DFT results

At the r²SCAN+rVV10 level, GaN(0001) carrying 0.75 F per outermost Ga atom, with 5.7 N/nm² each replaced by 3 F (1.05 nm² supercell) (remark: a rebuilt layer, which a real surface needn't reach; from a provisional projection; the polar slab has an unscreened field) shows an average ICOHP per intact back bond to F or N prior to modification, for surface Ga subsequently coordinated by 1 added F of -5.64 eV and an average ICOHP per intact back bond to F or N on the modified surface, for surface Ga coordinated by 1 added F of -6.04 eV.